Calculated properties

| formula | symmetry | functional | result |
|---|---|---|---|
| Tl$_3$K$_2$CsF$_6$ | C2/m, No. 12 | HSE | theoretical band-gap energy 4.3 eV |
| ordered Hf$_{0.5}$Ti$_{0.5}$Fe$_2$ | P-3m1, No. 164 | HSE | theoretical band-gap energy 0.0 eV |
| Sn$_3$Sb$_2$As | I4/mmm, No. 139 | r²SCAN+rVV10 | Sn 5s partial density of states at the Fermi level per eV per Sn atom 0.11; Sn 5p partial density of states at the Fermi level per eV per Sn atom 0.22; Sb 5s partial density of states at the Fermi level per eV per Sb atom 0.030; Sb 5p partial density of states at the Fermi level per eV per Sb atom 0.35; As 4s partial density of states at the Fermi level per eV per As atom 0.030; As 4p partial density of states at the Fermi level per eV per As atom 0.28 |
| RbTlFe2Cl8 | C2/m | HSE | theoretical smallest direct band-gap energy E$_g$,dir 3.39 eV; bandgap calculated with spin–orbit coupling (SOC) 3.31 eV |
| PuCrBa$_2$O$_6$ | Fm-3m, No. 225 | r²SCAN+U | Ba 5p orbital occupancy per atom 5.9; centroid of the occupied Ba 5p PDOS (E$_{VBM}$ = 0) -11.34 eV; Cr 3d orbital occupancy per atom 4.1; centroid of the occupied Cr 3d PDOS (E$_{VBM}$ = 0) -2.16 eV; Pu 6d orbital occupancy per atom 1.8; centroid of the occupied Pu 6d PDOS (E$_{VBM}$ = 0) -3.69 eV |
| VAuTe$_4$ | P2/m, No. 10 | r²SCAN+rVV10 | density of states at the Fermi level 0.25 per eV per atom |
| RhIn5 | Pmma | r²SCAN | width of the hyperbolic frequency range 0.00 eV; mean ε2 over 800–2500 nm (interband only, no Drude term) 52 |
| YP$_3$O$_9$ | Cc, No. 9 | r²SCAN | incompressibility 35 GPa |
| TaK$_2$Br$_6$ | P2$_1$/c, No. 14 | r²SCAN+rVV10 | K-site V$_{zz}$ 0.55 ×10²¹ V/m²; asymmetry parameter η of the K EFG tensor 0.62; K quadrupolar coupling constant C$_Q$ (absolute value) 0.802 MHz; highest nuclear quadrupole resonance frequency of potassium 0.426 MHz; Ta-site V$_{zz}$ 22.6 ×10²¹ V/m²; asymmetry parameter η of the Ta EFG tensor 0.82 |
| SnFe$_2$Br$_6$Cl$_2$ | P-3, No. 147 | HSE | theoretical smallest direct band-gap energy E$_g$,dir 2.26 eV; bandgap calculated with spin–orbit coupling (SOC) 2.04 eV |
| C$_4$H$_{14}$Cl$_2$NO$_8$Sm | P2$_1$, No. 4 | r²SCAN+rVV10 | C 2p orbital occupancy per atom 2.4; centroid of the occupied C 2p PDOS (E$_{VBM}$ = 0) -4.92 eV; O 2p orbital occupancy per atom 4.8; centroid of the occupied O 2p PDOS (E$_{VBM}$ = 0) -3.10 eV; Cl 3p orbital occupancy per atom 5.6; centroid of the occupied Cl 3p PDOS (E$_{VBM}$ = 0) -0.49 eV |
| Al$_4$GaCuSe$_8$ | P-42m, No. 111 | r²SCAN | m$_h$* (ab plane) 0.98 mₑ |
| ZnSbF$_7$ | Imma, No. 74 | r²SCAN | formation energy from the elements -2.5 eV atom⁻¹ |
| Bi$_5$SnCa$_2$ | Cmmm, No. 65 | r²SCAN+rVV10 | L* value 90; CIELAB a* (+ red, − green) 2; CIELAB b* 4; CIE 1976 a,b chroma 5 |
| CoYP | I4$_1$md, No. 109 | r²SCAN | wavelength of the reflectance dip 400 nm; reflectance at the dip minimum 23 % |
| YbAu2 | I4/mmm | r²SCAN | 450 nm reflectance 51 %; 550 nm reflectance 56 %; 633 nm reflectance 51 %; 650 nm reflectance 53 % |
| Rh$_2$Te$_3$ | R-3c, No. 167 | HSE | bandgap calculated with spin–orbit coupling (SOC) 0.00 eV |
| MoRhO$_4$ | I4$_1$md, No. 109 | r²SCAN+U shifted to the HSE06 gap | refractive index in the long-wavelength limit 3.23; ε$_{inf}$ 10.4; optical constant n at 589 nm 4.00; Δn (long-wavelength limit) 0.101; birefringence value (Δn) at λ = 589 nm 1.277; E$_{onset}$ (direct absorption, α = 1/μm) 1.60 eV |
| C$_8$H$_8$N$_2$O$_3$ | P-1, No. 2 | r²SCAN+rVV10 | energy spacing of the two uppermost valence bands 0.00 eV |
| ordered Sn$_{0.5}$Ge$_{0.5}$Se | Pmn2$_1$, No. 31 | r²SCAN+rVV10 | E$_{hull}$ 23 meV per atom; crystal binding energy relative to isolated atoms 3.57 eV atom⁻¹; mass density 5.72 g/cc; ΔH$_f$ (incl. SOC) -0.332 eV atom⁻¹ |
| Al$_2$MgSr$_2$ | Immm, No. 71 | r²SCAN | ρ × λ (worst axis) 43.3 ×10⁻¹⁶ Ω m²; spin polarization of the current 5 % |
| Np$_3$CeNa$_4$S$_8$ | R-3m, No. 166 | r²SCAN | energy offset ΔE to the next same-spin valence band 0.14 eV; depth of the opposite-spin valence-band top below the VBM 2.34 eV |
| YKF$_4$ | P3$_1$, No. 144 | r²SCAN + spin-orbit coupling | energy separation of the spin-split valence bands 0.00 meV; CB spin splitting 0.00 meV |
| C$_{12}$H$_{24}$S$_4$ | P2$_1$, No. 4 | r²SCAN+rVV10 | E$_{hull}$ 67 meV per atom; crystal binding energy relative to isolated atoms 4.15 eV atom⁻¹; mass density 1.33 g/cc |